DFT results

Task: estimate the LDA result for intermetallic CoNiAg₂Cu₄ (Pm).
Answer: net spin moment 0.24 μB/atom